First-principles data

formula & space group & method & result \\
\hline
Li2Sn(OH)6 & P21/c & DFT-r2SCAN & m$_{h}$* (8° from c) 5.3 m0; effective hole mass along a direction tilted 8° from the normal to the b–c plane 7.8 m0; b-axis hole effective mass 12 m0 \\
BiInTa$_{2}$O$_{8}$ & No. 2 & DFT-r2SCAN & m$_{h}$* at 15° from [1−1−1] 4.1 m0; m$_{h}$* at 19° from [110] 5.1 m0; m$_{h}$* at 24° from [1−11] 20 m0 \\
Pr$_{6}$CoBr$_{10}$ & No. 2 & r2SCAN+rVV10 & m$_{h}$* at 13° from [01−1] 2.5 m0; m$_{h}$* at 14° from [1−1−1] 4.5 m0; m$_{h}$* at 19° from [111] 8.8 m0 \\
CaGa$_{2}$SiN$_{4}$ & No. 121 & DFT-r2SCAN & in-plane (ab) hole effective mass 1.1 m0; hole effective mass along the c axis 1.1 m0 \\
Ge(PO$_{4}$)(OH) & No. 14 & DFT-r2SCAN & effective hole mass along a direction tilted 13° from the normal to the b–c plane 1.5 m0; b-axis hole effective mass 2.9 m0; m$_{h}$* (13° from c) 3.3 m0 \\
Cs$_{8}$Sb$_{2}$Te & No. 71 & r2SCAN+rVV10 & b-axis hole effective mass 1.2 m0; hole mass along the a-axis 1.4 m0; hole effective mass along the c axis 4.3 m0 \\
GaNbO$_{4}$ & No. 30 & DFT-r2SCAN & hole effective mass along the c axis 1.0 m0; hole mass along the a-axis 5.2 m0; b-axis hole effective mass 9.5 m0 \\
Sr$_{2}$CaOsO$_{6}$ & No. 14 & DFT-r2SCAN & b-axis hole effective mass 2.6 m0; m$_{h}$* at 4° from [10−1] 13 m0; effective hole mass along a direction tilted 23° from the normal to the b–c plane 23 m0 \\
Sr4BiPO & I4mm & r2SCAN+rVV10 & in-plane (ab) hole effective mass 0.32 m0; hole effective mass along the c axis 28 m0 \\
RbBiAuCl6 & C2 & r2SCAN+rVV10 & b-axis hole effective mass 12 m0; m$_{h}$* at 12° from [101] 23 m0; m$_{h}$* at 16° from [10−1] 44 m0 \\
C$_{12}$H$_{6}$F$_{2}$N$_{2}$O$_{4}$Zn & No. 43 & r2SCAN+rVV10 & hole effective mass along the c axis 13 m0; hole mass along the a-axis 13 m0; b-axis hole effective mass 16 m0 \\
C$_{14}$H$_{14}$Zr & No. 9 & r2SCAN+rVV10 & m$_{h}$* (⊥ ab plane) 14 m0 \\
CsCuBrF$_{2}$ & No. 63 & DFT-r2SCAN & hole mass along the a-axis 0.68 m0; hole effective mass along the c axis 0.75 m0 \\
BiBr$_{3}$ & No. 12 & r2SCAN+rVV10 & m$_{h}$* at 5° from [101] 1.3 m0; b-axis hole effective mass 2.7 m0; m$_{h}$* at 2° from [10−1] 3.1 m0 \\
La$_{9}$AlGe$_{3}$S$_{21}$ & No. 146 & DFT-r2SCAN & in-plane (ab) hole effective mass 2.8 m0; hole effective mass along the c axis 1.3 m0 \\
La2ScVO6 & P21/c & r2SCAN+U & hole effective mass at 2 degrees from the direction perpendicular to the ab plane 11 m0; effective mass of holes at 2° to the a-axis 16 m0; b-axis hole effective mass 20 m0 \\
Cs$_{3}$RbHg$_{2}$Sn$_{2}$ & No. 6 & DFT-r2SCAN & m$_{h}$* at 11° from [10−1] 0.82 m0; b-axis hole effective mass 2.5 m0; m$_{h}$* at 8° from [101] 2.6 m0 \\
Sr$_{2}$PuHfO$_{6}$ & No. 12 & DFT-r2SCAN & hole effective mass along a* 3.7 m0; hole effective mass along the c axis 20 m0; b-axis hole effective mass 22 m0 \\
UTm$_2$Sr$_3$P$_6$ & C2/m & r2SCAN+rVV10 & effective hole mass along a direction tilted 13° from the normal to the b–c plane 0.81 m0; m$_{h}$* (13° from c) 1.8 m0; b-axis hole effective mass 2.5 m0 \\
Li2Ba2ThS5 & C2/m & r2SCAN+rVV10 & hole effective mass at 13 degrees from the direction perpendicular to the ab plane 0.39 m0; b-axis hole effective mass 4.2 m0; effective mass of holes at 13° to the a-axis 6.7 m0 \\
TlZnCrF6 & P312 & r2SCAN+U & in-plane (ab) hole effective mass 4.7 m0; hole effective mass along the c axis 2.6 m0 \\
SrCd$_{2}$O$_{3}$ & No. 71 & DFT-r2SCAN & hole mass along the a-axis 0.72 m0; hole effective mass along the c axis 1.1 m0; b-axis hole effective mass 3.2 m0 \\
Fr2AgCl4 & P4/mmm & r2SCAN+rVV10 & in-plane (ab) hole effective mass 15 m0 \\
YbSnI$_{4}$ & No. 10 & r2SCAN+rVV10 & b-axis hole effective mass 18 m0 \\
Cs$_{2}$GeS$_{3}$ & No. 12 & r2SCAN+rVV10 & b-axis hole effective mass 2.5 m0; m$_{h}$* at 2° from [10−1] 4.2 m0; hole effective mass at 21 degrees from the direction perpendicular to the ab plane 5.2 m0 \\
AlTaO$_{4}$ & No. 109 & DFT-r2SCAN & in-plane (ab) hole effective mass 1.6 m0; hole effective mass along the c axis 2.1 m0 \\
C$_{20}$H$_{20}$F$_{4}$N$_{8}$O$_{10}$ & No. 2 & r2SCAN+rVV10 & effective hole mass along a direction tilted 19° from the normal to the b–c plane 9.2 m0; m$_{h}$* at 19° from [01−1] 12 m0; m$_{h}$* at 10° from [1−1−1] 33 m0 \\
K$_{2}$Hg$_{3}$Sn$_{2}$S$_{8}$ & No. 41 & r2SCAN+rVV10 & b-axis hole effective mass 0.73 m0; hole mass along the a-axis 1.1 m0; hole effective mass along the c axis 1.2 m0 \\
Sr2Ni(BO3)2 & C2/m & r2SCAN+U & b-axis hole effective mass 1.2 m0; hole mass along the a-axis 4.2 m0; m$_{h}$* (⊥ ab plane) 26 m0 \\
K$_{2}$Li$_{2}$PuO$_{4}$ & No. 12 & DFT-r2SCAN & effective mass of holes at 4° to the a-axis 9.7 m0 \\
CsBeScSe$_{3}$ & No. 63 & r2SCAN+rVV10 & hole mass along the a-axis 0.21 m0; hole effective mass along the c axis 1.5 m0; b-axis hole effective mass 7.6 m0 \\
Na$_{2}$GaF$_{5}$ & No. 63 & DFT-r2SCAN & hole effective mass along the c axis 4.0 m0; b-axis hole effective mass 22 m0 \\